1. NdSmTe₃ (301) surface in #62: r²SCAN+rVV10 γ_surf 0.71 J m⁻²